DFT results

- InAlP2 [P-4m2], (100) surface, 10.0 Å film: optB86b-vdW (remark: doubtful: it includes the strain energy of another functional's geometry) surface energy σ 0.92 J/m^2
- TiNbInC [P-6m2], (11-20) surface, 6.3 Å film: PET-MAD-S 1.6 (machine-learned potential) surface energy σ 2.33 J/m^2